First-principles data

We ran r²SCAN on AlPd$_{5}$Sb (101) [Pnma] and found that its work function is 4.55 eV.